the process CHFClI(g) + e⁻ → CHClI(g) + F⁺(g) + 2e⁻ was studied in ωB97M-V//ωB97X-D3(BJ), where its reaction threshold energy from thermochemistry at 0 K equals 22.00 eV.
Within PBE0-D3(BJ)//ωB97X-D3(BJ), the gas-phase EI fragmentation C2F5CN + e⁻ → [CF3CFCN]⁺ + F + 2e⁻ (parent molecule: pentafluoropropionitrile) is found to have a reaction threshold energy from thermochemistry at 0 K of 14.63 eV.
gas-phase negative ion formation via e⁻ + MoO(NH2) → Mo(NH2) + O⁻ was studied in PBE0-D3(BJ)//ωB97X-D3(BJ) (remark: not checked against measurements; a structure keeps a stray imaginary mode), where its reaction threshold energy from thermochemistry at 0 K equals 4.95 eV.
the gas-phase ion-pair formation e⁻ + Nb(NEt2)2 → Nb(NEt2)⁻ + NEt2⁺ (rearranged) + e⁻ was studied in r2SCAN-D4//ωB97X-D3(BJ) (remark: not checked against measurements), where its reaction threshold energy from thermochemistry at 0 K equals 8.39 eV.
the fragmentation of an isolated B(CF3)2 molecule into B(CF3)⁻ and CF3 upon electron attachment was studied in PBE0-D3(BJ)//ωB97X-D3(BJ) (remark: not checked against measurements), where its reaction threshold energy from thermochemistry at 0 K equals 2.24 eV.
Within r2SCAN-D4//ωB97X-D3(BJ), the gas-phase dissociative ionization e⁻ + AlMe2(GeH3) → AlMe(GeH3) + CH3⁺ + 2 e⁻ (remark: not checked against measurements) is found to have a reaction threshold energy from thermochemistry at 0 K of 13.33 eV.
the process PbF3(g) + e⁻ → PbF2(g) + F⁺(g) + 2e⁻ was studied in PBE0-D3(BJ)//ωB97X-D3(BJ) (remark: not checked against measurements), where its reaction threshold energy from thermochemistry at 0 K equals 18.90 eV.
the gas-phase dissociative ionization e⁻ + BiF4 → BiF3⁺ + F + 2 e⁻ was studied in B2GP-PLYP-D3(BJ)//ωB97X-D3(BJ) (remark: not checked against measurements), where its reaction threshold energy from thermochemistry at 0 K equals 13.39 eV.